DFT results

Task: estimate the GGA-PBEsol result for YAg (R3̄m).
Answer: density of states within about 0.4 eV of the Fermi level 0.803 states/eV per atom